compound	symmetry	case	theory	remark	²⁵Mg isotropic hyperfine coupling constant [MHz]	anisotropic ²⁵Mg hyperfine coupling constant b (A∥ = a + 2b) [MHz]
α-Al2O3	-	nitrogen–magnesium defect pair (N(O)–Mg(Al)), charge +3, spin 1/2, about C1 symmetry, nucleus: Mg with 5 O at 1.89 to 2.16 Å and 1 N at 2.11 Å, part of the defect, 2.11 Å from the atom with the most spin	hybrid DFT (HSE06)	the isotropic part lacks core polarization	0.82	-0.67
wurtzite AlN	P63mc	Mg on Al's site next to a vacancy of Al, charge -1, spin 3/2, about Cs symmetry, nucleus: Mg with 4 N at 2.00 to 2.03 Å, part of the defect, 2.02 Å from the atom with the most spin	PBEsol on HSE06 geometries	the isotropic part lacks core polarization	0.95	-0.16
wurtzite GaN	P6_3mc, #186	phosphorus–magnesium defect pair (P(N)–Mg(Ga)), charge 0, spin 1/2, about C3v symmetry, nucleus: Mg with 3 N at 1.99 Å and 1 P at 2.49 Å, part of the defect, 2.49 Å from the atom with the most spin	hybrid DFT (HSE06)	the isotropic part lacks core polarization	6.54	-1.75